First-principles data

crystal	symmetry	case	functional	result
CdIn2GeSbAs3	Cm, #8	-0.75% strain applied along the [010] axis	r2SCAN	energy relative to the unstrained cell 0.356 meV/atom; uniaxial stress, positive in tension -0.533 GPa
AlSiP	R3m	+1.5% biaxial strain in the (11-20) plane	LDA	energy relative to the unstrained cell 5.250 meV/atom; mean in-plane stress, positive in tension 2.728 GPa